Computed values

At the r²SCAN level, a (110)-oriented film of CaLa (approximately 10 Å thick, {100} in cubic notation, with strontium replacing the outermost calcium) shows a density of electronic states g(E) within roughly 0.2 eV on either side of the Fermi level of 1.455 states/eV per atom.
According to PBEsol, LaRu₂GeP(100) surface [I4mm, #107] (film 8.3 angstroms in thickness) has a density of electronic states g(E) within roughly 0.2 eV on either side of the Fermi level of 0.562 states/eV per atom.
According to PBEsol, TaO(110) surface [Pm3̄m, #221] (film 12.8 angstroms in thickness) has a density of electronic states g(E) within roughly 0.2 eV on either side of the Fermi level of 0.491 states/eV per atom.
At the HISS level, Nb₄VMn₅ [P4/mmm, #123] shows a density of electronic states g(E) within roughly 0.2 eV on either side of the Fermi level of 0.211 states/eV per atom.
According to HSE06, SrAgBi [R3̄m, #166] has a density of electronic states g(E) within roughly 0.2 eV on either side of the Fermi level of 0.120 states/eV per atom.
At the PBEsol level, B19 TiAu(100) surface (film 9.2 angstroms in thickness) shows a density of electronic states g(E) within roughly 0.2 eV on either side of the Fermi level of 1.207 states/eV per atom, a spin polarisation near the Fermi level of -5.07 % and a maximum spin magnetic moment on a single atom of 0.750 μB.
According to r²SCAN, L21 VNi₂Ga has a density of electronic states g(E) within roughly 0.2 eV on either side of the Fermi level of 0.778 states/eV per atom and an average vF of 2.621 10⁵ m/s.
At the r²SCAN level, the (100) surface of HfRuPdGa [I-4m2] (10.5 Å film) shows a density of electronic states g(E) within roughly 0.2 eV on either side of the Fermi level of 0.508 states/eV per atom.
According to GAM, Hf₄FeSi(101) surface [P4/mcc, #124] (film 6.1 angstroms in thickness) has a density of electronic states g(E) within roughly 0.2 eV on either side of the Fermi level of 1.138 states/eV per atom.
According to PBEsol, Ti₄SiC₂S(112̄0) surface [P6̄m2, #187] (film 7.7 angstroms in thickness) has a density of electronic states g(E) within roughly 0.2 eV on either side of the Fermi level of 0.509 states/eV per atom.
At the r²SCAN level, HfTi₂Ge₂(101) surface [P4/mbm, #127] (film 12.2 angstroms in thickness) shows a density of electronic states g(E) within roughly 0.2 eV on either side of the Fermi level of 0.781 states/eV per atom.
According to LDA, HfAgZn(110) surface [I4mm, #107] (film 10.8 angstroms in thickness) has a density of electronic states g(E) within roughly 0.2 eV on either side of the Fermi level of 0.707 states/eV per atom.
At the PBEsol level, a (010) film of AgAuCuSn (about 9 Å thick (on the ordered crystal's own axes), with Pd for the outermost Ag) (remark: doubtful) shows a density of electronic states g(E) within roughly 0.2 eV on either side of the Fermi level of 0.391 states/eV per atom.
At the r²SCAN level, the (100) surface of TiNi2Si2 [P4/nmm] (3.6 Å film) shows a density of electronic states g(E) within roughly 0.2 eV on either side of the Fermi level of 0.745 states/eV per atom.
According to PBEsol, Co₆Pd(100) surface [I4/mmm, #139] (film 3.8 angstroms in thickness) has a density of electronic states g(E) within roughly 0.2 eV on either side of the Fermi level of 1.325 states/eV per atom, a spin polarisation near the Fermi level of -76.32 % and a maximum spin magnetic moment on a single atom of 1.968 μB.
According to HSEsol, VSn₂(0001) surface [P6₄22, #181] (film 4.9 angstroms in thickness) has a density of electronic states g(E) within roughly 0.2 eV on either side of the Fermi level of 0.460 states/eV per atom, a spin polarisation near the Fermi level of -7.10 % and a maximum spin magnetic moment on a single atom of 3.026 μB.